DFT results

At the PBEsol on HSE06 geometries level, interstitial H (charge 0; spin moment 1 μB; at the interface; nearest its centre are H at 0.0 Å, Si at 1.5 Å and O at 2.4 Å) in a stack of Si₄O₅N₂/Si(001) (remark: atoms' shifts narrowly missed their lab check; one small model of the interface; atoms move off their sites) shows an initial-state Si 2p binding-energy shift caused by the defect (one atom 3.3 Å from the defect's centre) of -0.21 eV, an initial-state N 1s binding-energy shift caused by the defect (one atom 3.6 Å from the defect's centre) of 0.01 eV and an initial-state Si 2p binding-energy shift caused by the defect (one atom 3.9 Å from the defect's centre) of 0.08 eV. According to PBEsol on HSE06 geometries, an O vacancy with added F (charge +1; 0.9 Å into the amorphous SiO2 from the interface at the Si face (0001) of 4H-SiC; nearest its centre are F at 0.0 Å, Si at 1.7 Å and Si at 1.8 Å) in a stack of SiO₂ on polar 4H-SiC surfaces (remark: atoms' shifts narrowly missed their lab check; one small model of the interface) has an initial-state Si 2p binding-energy shift caused by the defect (one atom 1.7 Å from the defect's centre) of 1.64 eV, an initial-state Si 2p binding-energy shift caused by the defect (one atom 1.8 Å from the defect's centre) of 1.35 eV, an initial-state O 1s binding-energy shift caused by the defect (one atom 2.5 Å from the defect's centre) of 1.12 eV, an initial-state O 1s binding-energy shift caused by the defect (one atom 2.6 Å from the defect's centre) of 1.09 eV, an initial-state O 1s binding-energy shift caused by the defect (one atom 2.7 Å from the defect's centre) of 1.07 eV and an initial-state C 1s binding-energy shift caused by the defect (one atom 2.8 Å from the defect's centre) of 0.75 eV. According to PBEsol on HSE06 geometries, a Si vacancy with added 2 H (charge 0; 2.5 Å into the Si0.75Ge0.25 from the Si0.75Ge0.25/SiO2 interface at the channel's upper face; nearest its centre are H at 0.9 Å, H at 0.9 Å and Si at 2.3 Å) in a stack of HfO₂/SiO₂ bilayer on (001)-oriented Si₀.₇₅Ge₀.₂₅ epitaxially strained to the Si lattice (remark: atoms' shifts narrowly missed their lab check; one small model of the interface; the alloy is an ordered stand-in) has an initial-state Si 2p binding-energy shift caused by the defect (one atom 2.3 Å from the defect's centre) of -0.35 eV, an initial-state Si 2p binding-energy shift caused by the defect (one atom 2.4 Å from the defect's centre) of -0.25 eV, an initial-state Si 2p binding-energy shift caused by the defect (one atom 2.5 Å from the defect's centre) of 0.26 eV, an initial-state Si 2p binding-energy shift caused by the defect (one atom 2.7 Å from the defect's centre) of 0.11 eV, an initial-state Si 2p binding-energy shift caused by the defect (one atom 3.5 Å from the defect's centre) of 0.28 eV and an initial-state Si 2p binding-energy shift caused by the defect (mean over 2 atoms 3.7 Å from the defect's centre) of -0.03 eV. At the PBEsol on HSE06 geometries level, P on Si's site with added H (charge +2; 2.7 Å into the Si from the interface; nearest its centre are H at 2.0 Å, P at 2.0 Å and Si at 2.0 Å) in a stack of SiO₂/Si(001) (remark: atoms' shifts narrowly missed their lab check; one small model of the interface) shows an initial-state Si 2p binding-energy shift caused by the defect (one atom 4.2 Å from the defect's centre) of 1.12 eV, an initial-state O 1s binding-energy shift caused by the defect (one atom 4.5 Å from the defect's centre) of 0.75 eV, an initial-state Si 2p binding-energy shift caused by the defect (one atom 5.0 Å from the defect's centre) of 0.67 eV, an initial-state Si 2p binding-energy shift caused by the defect (one atom 5.4 Å from the defect's centre) of 0.61 eV and an initial-state O 1s binding-energy shift caused by the defect (one atom 5.4 Å from the defect's centre) of 0.65 eV.